DFT results

## Sr2HfZrO6 in Amm2
GGA-PBE results
electron effective mass: 0.66 m_e

## tetragonal V3Ni3Sb4 in I-4
GGA-PBE results
magnetic moment: 0.29 μB/atom

## orthorhombic NbVO5 in Pmn21, -1% uniaxial deformation along [010]
r²SCAN results
longest distance from Nb to its first shell of neighbours: 1.947 Å
mean transverse strain: 0.166 %

## monoclinic WGeSi2O8 in Pm
GGA-PBEsol results
remark: doubtful: it includes the strain energy of another functional's geometry
formation energy: -2.29 eV/atom

## tetragonal RbBr2Cl in P4/mmm
PET-MAD-S 1.6 (machine-learned potential) results
volume: 43.2 Å³/atom

## tetragonal Mn3Ni9Ga4 in P4/mmm
GGA-PBE results
magnetic moment: 0.88 μB/atom

## orthorhombic La2OSe2 in Pnma
GGA-PBEsol results
calculated smallest direct gap: 1.614 eV

## orthorhombic PdAu7 in Cmmm
PET-OMAD-S (machine-learned potential) results
volume: 16.6 Å³/atom

## cubic FeAl in Pm-3m, +1.6% isotropic strain within the (001) plane
EAM (force field) results
lowest optical phonon at the zone centre (negative if imaginary): 256.5 cm⁻¹

## GeBi2S2Te2 in I-4m2
PET-OMat-S (machine-learned potential) results
formation energy: -0.07 eV/atom

## α-Ti in P63/mmc
r²SCAN results
bulk modulus: 120 GPa
measured: bulk modulus = 106 GPa (298 K)

## Bi2Te3, sheet
r²SCAN+D3(BJ) results
ionization potential: 5.62 eV

## rhombohedral Nb4WC5 in R-3m
GGA-PBEsol results
density of states within about 0.2 eV of the Fermi level: 0.440 states/eV per atom

## monoclinic Sc3BN4 in Pm
PET-MAD-S 1.6 (machine-learned potential) results
volume: 12.4 Å³/atom

## trigonal GeSi5C6 in P31m, -0.5% isotropic strain within the (10-10) plane
GGA-PBE results
electron effective mass: 0.37 m_e

## tetragonal GeZrO3 in P4mm
rVV10 results
remark: doubtful: it includes the strain energy of another functional's geometry
formation energy: -2.48 eV/atom